First-principles data

| compound | space group | system | method | remark | substitution energy E_sub [eV] |
|---|---|---|---|---|---|
| chalcopyrite AgAlSe2 | I-42d | Pb substituting for Al, 1 in 10 | r2SCAN meta-GGA | - | 2.30 |
| Pt6CuSb | P4/mmm | Rh atom occupying a Pt lattice site (Rh_{Pt}) (next to 4 Cu and 8 Pt), on 1 of 24 sublattice sites | HSE06 hybrid DFT | doubtful: it includes the strain energy of another functional's geometry | 0.23 |
| Cd2SeTe | P3m1 | I substituting for Te, 1 in 9 | PBEsol+D3(BJ) | doubtful: it includes the strain energy of another functional's geometry | 0.01 |
| WMoSeTe3 | Pmm2 | Sb substituting for Te (site 1 of 3), 1 in 12 | DFT-LDA | doubtful: it includes the strain energy of another functional's geometry | 1.13 |
| RbMg4Sb3 | R-3m | Bi substituting for Mg (4-fold site), 1 in 16 | MS0 | - | 1.88 |
| HfTiN2 | R-3m | C atom occupying a N lattice site (C_{N}), on 1 of 14 sublattice sites | GGA-PBEsol | - | 1.61 |
| Sc4Al3N7 | C2/m | Cd atom occupying an Al lattice site (Cd_{Al}) (site 1 of 2), on 1 of 9 sublattice sites | GGA-PBEsol | - | 5.10 |
| 2H-gallium phosphide | - | Ir atom occupying a Ga lattice site (Ir_{Ga}), on 1 of 18 sublattice sites | SG4 | - | 1.85 |
| Cr | Pm-3n | Mo substituting for Cr (14-fold site), 1 in 32 | N12 | doubtful: it includes the strain energy of another functional's geometry | 0.40 |
| NbPd2Al3 | P4/mmm | vanadium atom occupying a Nb lattice site, on 1 of 4 sublattice sites | MS-B86bl | doubtful: it includes the strain energy of another functional's geometry | 0.39 |
| aluminum phosphide | P4_2/mnm | S atom occupying a P lattice site (S_{P}), on 1 of 32 sublattice sites | GGA-PBEsol | doubtful | 0.12 |
| AlB2-type zirconium diboride | P6/mmm | Mg atom occupying a Zr lattice site (Mg_{Zr}), on 1 of 8 sublattice sites | HSE06 hybrid DFT | - | 3.44 |
| Cs3RbCd2Pb2 | Pm | In substituting for Pb (site 2 of 2), 1 in 8 | r2SCAN+rVV10 | - | 0.69 |
| platinum(II) sulfide | P4_2/mmc | Sc atom occupying a Pt lattice site (Sc_{Pt}), on 1 of 16 sublattice sites | SOGGA | - | -2.25 |
| In4GaP3Sb2 | F222 | Bi atom occupying a Sb lattice site (Bi_{Sb}), on 1 of 6 sublattice sites | PET-OMat-S (machine-learned potential) | - | 0.41 |
| alpha′-CoFe | - | vanadium atom occupying a Co lattice site, on 1 of 16 sublattice sites | r2SCAN meta-GGA | doubtful | 0.45 |